Computed values

GaAlSbP (P3m1) | PET-OMAD-S (machine-learned potential) (remark: doubtful: the cell and its end members may not have kept one structure) | GaAlP2–GaAlSb2 mixing energy (P3m1 endmembers as reference) 105.8 meV per atom